* TaPt5 (space group P4/mmm): PBEsol+SOC electronic DOS in a window of about ±0.2 eV centered on the Fermi energy 1.132 states/eV per atom
* Co2Cu2NiAg (space group Amm2, #38): r²SCAN electronic DOS in a window of about ±0.2 eV centered on the Fermi energy 0.627 states/eV per atom, spin polarization ratio near the Fermi energy -57.13 %, maximum local spin moment 1.933 μ_B
* BaAl4 (space group I4/mmm, #139), biaxially strained by +0.75% in the (001) plane: SCAN atomic volume 23.7 Å³ per atom
* CH4N2Te (space group P2_12_12, #18): HSE06+BSE electron–hole binding energy of the lowest direct excitonic state 0.899 eV
* Ti4Al3 (space group P6/mmm, #191): GGA-PBEsol electronic DOS in a window of about ±0.2 eV centered on the Fermi energy 0.592 states/eV per atom, isotropic shear modulus μ (Hill approximation) 97.72 GPa, Hill-averaged Young's modulus 231.6 GPa, C11 265.7 GPa, C12 45.14 GPa, C13 61.19 GPa
* LaRhPtSi2 (space group P4/nmm, #129): SevenNet-l3i5 (machine-learned potential) C44 47.69 GPa, Poisson's ratio ν_H in the Hill approximation 0.359, longitudinal acoustic velocity (polycrystalline average) 4.665 km s⁻¹, isotropic aggregate V_S 2.186 km s⁻¹, Debye temperature from elastic constants 279.4 K
* Cd5Zn2Se7 (space group R3m, #160): optPBE-vdW hole eff. mass (directional harmonic avg.) 0.181 m_e
* LiZnInSe3 (space group Cm, #8): GGA-PBEsol lowest optical phonon frequency at Γ (imaginary shown as negative) 54.04 cm^-1